Computed values

Q: What does r²SCAN give for CsAgPtTe2 (cesium silver platinum telluride) in P2/m?
A: The calculated band gap is 0.66 eV.

Task: estimate the rev-vdW-DF2 result for Ti2HgH2 in I4/mmm.
Answer: density 8.58 g cm⁻³, formation energy with respect to competing phases 19 meV per atom and density of states at the Fermi energy 0.75 per eV per atom

Task: estimate the r²SCAN result for CsAg2BaTe4 in I4mm.
Answer: calculated band gap 0.00 eV

Task: estimate the derived from G0W0 from HSE06 result for CrKO2F3 in Pmm2.
Answer: Eg(G0W0) − Eg(HSE06) 2.04 eV

Q: What does GGA-PBE give for intermetallic Ca5Pt2Sn in I4/mcm?
A: The formation enthalpy is -0.80 eV atom⁻¹.

Q: What does r²SCAN give for BaRh2P4 in I4/mmm?
A: The atomic volume is 18.9 Å^3/atom.

Task: estimate the HSE result for CuHgReO4 in F-43m.
Answer: calculated band gap 3.22 eV

Q: What does r2SCAN disordered spins, mean field give for Ba3Fe4MoO12 (barium iron molybdenum oxide) in C2 (transition: Curie)?
A: The mean-field TC from the disordered local moment (DLM) state is 1727 K.

Task: estimate the r²SCAN result for NiRhCuSn in F-43m.
Answer: density 10.28 g cm⁻³, atomisation energy per atom 4.51 eV atom⁻¹ and density of states at the Fermi energy 0.60 per eV per atom

Q: What does r²SCAN give for Na2LaAcO4 (sodium lanthanum actinium oxide) in P2_1/m?
A: The formation enthalpy is -2.81 eV atom⁻¹.

Q: What does r²SCAN give for CaB2C6 in Cmmm?
A: The formation enthalpy is -0.22 eV atom⁻¹.

Q: What does r²SCAN give for ScIn9 in C2/m?
A: The net magnetization is 0.00 μ_B/atom.

Q: What does GGA-PBEsol give for Lu3CuSiS7 in P63?
A: The density is 6.28 g cm⁻³.

Task: estimate the r²SCAN result for Nb2Mn3Fe in Ama2.
Answer: maximum local moment m_max 2.90 μB, magnetization 0.00 T, abs((N_↑ − N_↓)/(N_↑ + N_↓)) at EF 0.0 % and ferromagnetic stabilization energy relative to the lowest competing magnetic order -70 meV per magnetic atom

Q: What does r2SCAN+U give for Na2MnScO3F in R3m?
A: The maximum local moment m_max is 3.95 μB, the magnetization is 0.00 T and the ferromagnetic stabilization energy relative to the lowest competing magnetic order is -152 meV per magnetic atom.

Task: estimate the r²SCAN result for LiNi2B (lithium nickel boride) in R-3m.
Answer: bulk elastic modulus 132 GPa